{"formula": "displacement of 2 H₂O from [TeCl₄(H₂O)₂] by Cl⁻ to yield [TeCl₅]⁻ in water", "xc": "PBE0-D3(BJ)/SMD//B3LYP-D4 with 12 explicit outer waters", "remark": "the same calculation in ωB97M-V/SMD missed its lab check; the method's mean absolute error on like measurements is 2.2 log units", "log10 K_assoc at T = 25 °C": 0.1}
{"formula": "bare Ru(0001) versus β-Si3N4(0001) with 6.0 OH and 6.0 NH per nm²", "case": "initial uptake of tricarbonyl(2,3-dimethylbutadiene)ruthenium with no inhibitor, precursor at 10 Pa", "xc": "transition-state theory on r2SCAN+rVV10 (no better than guessing on published processes)", "remark": "this method missed its lab check on sticking probabilities; first steps on ideal surfaces, not a film's selectivity; the limits are for a further step that takes 1 s or no time; the slab has a lower form; this approach missed its lab check on selectivity; uptake on Ru(0001) may be too high", "lower limit of the base-10 logarithm of the rate of uptake on Ru(0001) relative to that on hydroxylated Si₃N₄ at 150 °C": 13.5, "lower limit of the base-10 logarithm of the rate of uptake on Ru(0001) relative to that on hydroxylated Si₃N₄ at 250 °C": 12.0, "lower limit of the base-10 logarithm of the rate of uptake on Ru(0001) relative to that on hydroxylated Si₃N₄ at 350 °C": 11.0, "upper limit of log10 of the uptake rate on Ru(0001) over that on hydroxylated Si₃N₄ at 150 °C": 14.8, "upper limit of log10 of the uptake rate on Ru(0001) over that on hydroxylated Si₃N₄ at 250 °C": 14.0, "upper limit of log10 of the uptake rate on Ru(0001) over that on hydroxylated Si₃N₄ at 350 °C": 12.6}
{"formula": "vacancy of S beside a vacancy of S in the same plane in free-standing monolayer WSSe (Janus 2H)", "xc": "HSE06", "remark": "such values missed their lab check", "acceptor ionization energy (0/-1) [eV]": 1.83, "(0/-1) level's depth below the conduction band minimum [eV]": 0.41, "ε(0/-1) − E_vac [eV]": -3.99}
{"formula": "bare Ru(0001) slab", "case": "Ga atom (bonded to 3 Cl, and to 3 Ru of the surface) of intact adsorbed GaCl3, surface coverage 0.99 nm⁻²", "xc": "r2SCAN ΔSCF on r2SCAN+rVV10 geometries", "remark": "its lab check passed, but had no case like this; its calibration, in a metal, may not carry over; at best metastable, as a reacted form is lower", "E_B(Ga 2p3/2) (E_F = 0, calibrated to one experimental line) [eV]": 1117.42}
{"formula": "(210) twin grain boundary in MnP-structure NiSi", "xc": "GGA-PBEsol", "remark": "not checked against measurements", "γ_GB [J/m²]": 0.779}
{"formula": "amorphous Si₃N₄ film surface with NH₂ and NH site densities of 4.3 and 4.3 nm⁻², respectively", "case": "reaction [C7H5O2]* + HfCl4 → Cl* + [C7H5O2]HfCl3 at a full inhibitor layer of benzoic acid (bound by PhCOOH + NH2* → C7H5O2* + NH3; 4.3 per nm²), less one molecule per cell,, 1.16 nm² periodic slab, gas held at 10 Pa", "xc": "transition-state theory on rev-vdW-DF2//r2SCAN+rVV10", "remark": "not checked against measurements; its edge-sharing tetrahedra may be unusually reactive; one patch of a glass that a learned potential made; the slab has a lower form; with estimated vibrations", "log k (base 10, k in s⁻¹) for the surface reaction from the adsorbed state at 250 °C": -7.1}
{"formula": "clean In₂O₃(111) slab with the bixbyite structure", "case": "reaction In* + 3 Hhfac(g) → In vacancy holding 3 H + In(hfac)3(g) at a top In atom (originally bonded to 5 O), 1.78 nm² slab cell", "xc": "rev-vdW-DF2//r2SCAN+rVV10", "remark": "r2SCAN+rVV10 missed its lab check on which materials etch", "ΔE_overall per atom removed [eV]": -1.09}
{"formula": "Nb₂O₅ (amorphous)", "case": "over 5 realizations of a 105-atom cell", "xc": "r2SCAN+rVV10", "remark": "a learned potential made the glass", "density [g/cm³]": 4.39}
{"formula": "gas-phase reaction SiH3(NHtBu) → SiH3(NH2) + Me2C=CH2", "xc": "ωB97M(2)//PBE0-D3(BJ)", "remark": "not checked against measurements", "molar enthalpy of reaction, Δ_rH_m, at 298 K [kJ mol⁻¹]": 65.4}
{"formula": "PH₃ on the monoclinic HfO₂(1̄11) facet, hydroxylated with 2.3 terminal and 2.3 bridging OH per nm² and carrying 2.3 H₂O per nm²", "case": "undissociated, 0.76 molecules/nm²", "xc": "r2SCAN+rVV10", "surface deformation energy [eV]": 0.11, "adsorbate distortion energy [eV]": 0.04, "interaction energy of the deformed adsorbate and surface [eV]": -0.82, "dispersion component of the adsorption energy from the nonlocal correlation functional [eV]": -0.22, "change in zero-point energy upon adsorption [eV]": 0.08, "top harmonic vibrational wavenumber of the adsorbate [cm^-1]": 2464}
{"formula": "the gas-phase reaction SbMe → Sb + Me", "xc": "ωB97M(2)//PBE0-D3(BJ)", "bond dissociation enthalpy at 298 K [kJ mol⁻¹]": 208.7}
{"formula": "wurtzite-structure GaN with 4.17% of its cation sites occupied by B", "case": "(0001)-oriented film at 0% biaxial strain, single Ga₄₆B₂N₄₈ special quasirandom structure, lowest unconstrained polarization-switching path found for 48 formula units", "xc": "r2SCAN+rVV10", "remark": "not checked against measurements", "barrier height for polarization switching [meV per formula unit]": 115.8}